C16H22O8 in #2, 2 GPa | r2SCAN (remark: doubtful) | conduction-band effective mass 7.79 m_e
Sb2AlNAs2 in #164 | PET-OMAD-S (machine-learned potential) | formation energy 0.3 eV/atom
Ba3ZnN2O in #123 | HSE06 | computed minimum direct band gap 1.334 eV
Zr5Al2C3 in #166 | PET-OMAD-S (machine-learned potential) | frequency of the lowest Γ-point optical mode (negative values denote imaginary frequencies) 56.54 cm^-1
ordered PSe1.5S0.5 in #8 | LDA (remark: doubtful: it includes the strain energy of another functional's geometry) | formation energy 0.0 eV/atom
CaBi2HfO6 in #146, 8 GPa | PBEsol | mean atomic volume 14 Å³/atom
ordered Si0.5Ge0.5C in #156 | HSE06 | cell length a 3.146 angstrom | c 20.62 angstrom | mass density 4.690 g cm⁻³ | ⟨d_NN⟩ 1.912 angstrom | minimum first-shell coordination distance d_min of Si 1.883 angstrom | first-shell Si bond distance (max.) 1.918 angstrom
GaAl4N2As3 in #119 | HISS | computed electronic band gap 0.3 eV
ordered HgS0.25Se0.75 in #25 | PBEsol+D3(BJ) | computed electronic band gap 0.0 eV
Ag2PbS3 in #36 | PET-OMat-S (machine-learned potential) | modulus of rigidity (Hill average) 10.34 GPa | Hill-averaged Young's modulus 28.87 GPa | Poisson's ratio (Voigt–Reuss–Hill average) 0.396 | polycrystalline longitudinal elastic wave velocity v_l 3.297 km/s | isotropic aggregate V_S 1.368 km/s | Debye temperature Θ_D from the average sound velocity 155.6 K
MgIn2Se2Te2 in #5 | HSE06 | cell length a 8.575 angstrom | unit cell dimension b 12.02 angstrom | c 6.114 angstrom | mass density 4.846 g cm⁻³ | ⟨d_NN⟩ 2.661 angstrom | conventional unit cell angle β 133.5 degrees
InMn4NiSe8 in F-43m | r2SCAN (remark: doubtful) | frequency of the lowest Γ-point optical mode (negative values denote imaginary frequencies) 65.67 cm^-1
Mg2Au2Ga in #43 | PET-MAD-S 1.6 (machine-learned potential) | Debye temperature Θ_D from the average sound velocity 194.0 K
CuZnScO3 in #156 | rev-vdW-DF2 | formation energy -2.0 eV/atom
C16H4Cl4N4 in #2, 4 GPa | LDA | conduction-band effective mass 1.40 m_e
CsTlRuBr6 in #216 | TM | net magnetic moment μ 0.2 μB/atom